Within GLLB-SC, HfSnO4 [Cmmm, orthorhombic] (at 5 GPa) is found to have a computed lowest direct band-gap energy E_dir of 5.128 eV.